formula  space group  system  functional  remark  result
monoclinic HfO2  P21/c  Ni on Hf's site, charge -2, spin 1, about C1 symmetry  DFT-HSE06  -  net spin magnetization summed over all Hf sites 0.01 electrons; net spin magnetization summed over all Ni sites 1.77 electrons; net spin magnetization summed over all O sites 0.22 electrons
zircon-type hafnium silicate  -  Si vacancy defect, defect charge -1, electron spin 1/2, point symmetry ~C1  r2SCAN on HSE06 geometries  -  net spin magnetization summed over all Hf sites 0.00 electrons; net spin magnetization summed over all O sites 1.00 electrons; net spin magnetization summed over all Si sites 0.00 electrons
monoclinic ordered Hf₀.₅Zr₀.₅O₂  No. 7  Hf vacancy defect, polar orthorhombic polymorph, (001) planes occupied alternately by hafnium and zirconium, defect with net charge -1, electron spin 1/2 and symmetry close to C1  r2SCAN on HSE06 geometries  the state is in doubt  net spin magnetization summed over all Hf sites 0.01 electrons; net spin magnetization summed over all O sites 1.00 electrons; net spin magnetization summed over all Zr sites 0.00 electrons